Calculated properties

- TaPt₆Sn (P4/mmm), under biaxial strain of -4.5% in the (001) plane: PET-OMat-S (machine-learned potential) volume per atom 15.8 Å³/atom